Computed values

TaS3 (C2/m), r2SCAN structure, axes b < c < a; r2SCAN (remark: without dispersion, so weakly bound layers or chains may lie too far apart); mean Fermi velocity 5.67 ×10⁵ m/s
Mg-Pt compound Mg3Pt (P6_3cm, No. 185), r2SCAN structure; HSE06; mean Fermi velocity 7.62 ×10⁵ m/s